DFT results

Re2BaKO6 (P4/mmm) (no spin) was studied in r²SCAN, where its bulk modulus B$_0$ equals 216 GPa.
KNaPdC2 (P-3m1) was studied in r2SCAN+rVV10, where its bulk modulus B$_0$ equals 44 GPa.
ilmenite-type LiAsO3 (R-3) was studied in r²SCAN, where its bulk modulus B$_0$ equals 105 GPa.
kagome FeSn was studied in r²SCAN, where its bulk modulus B$_0$ equals 95 GPa.
BaMgAg (Pnma) was studied in PBE, where its bulk modulus B$_0$ equals 25 GPa.
Within r²SCAN, LaNi$_4$Si (Cmmm) is found to have a bulk modulus B$_0$ of 148 GPa.
orthorhombic Tb-Ni-Ga compound TbNi2Ga (#51) was studied in PBE, where its bulk modulus B$_0$ equals 98 GPa.
Within r²SCAN, ReCoIr$_4$ (Amm2) is found to have a bulk modulus B$_0$ of 347 GPa.
Within r2SCAN+rVV10, KBiPd$_2$O$_4$ (P4/mmm) is found to have a bulk modulus B$_0$ of 96 GPa.
BaAgSi (Immm) was studied in r²SCAN, where its bulk modulus B$_0$ equals 45 GPa.
Within r²SCAN, SrIr$_2$Sn$_2$ (P4/nmm) is found to have a bulk modulus B$_0$ of 116 GPa.
Sc$_2$CI (P6$_3$/mmc) was studied in r²SCAN, where its bulk modulus B$_0$ equals 82 GPa.